Calculated properties

crystal; case; theory; shortest distance from the molecule's C to the surface's Ti [Å]; net Bader charge of the adsorbed molecule [e]
bare TiN(100); 1,3-dimethylimidazol-2-ylidene adsorbed, 1.16 nm² cell; r2SCAN+rVV10; 2.30; -0.02